Computed values

W(110), with half a layer of O in threefold hollows (2×1), after adsorbing 14.2 F per nm², 1.13 nm² cell by r2SCAN+rVV10 (remark: a rebuilt layer, which a real surface needn't reach; from a provisional projection) -> bond-averaged ICOHP before surface treatment for the surviving backbonds to O and W of a surface W atom to which the treatment attaches 1 F -2.68 eV, modified-surface average ICOHP of uncleaved back bonds to oxygen and tungsten, for surface tungsten bound to 1 of the introduced fluorine atoms -2.71 eV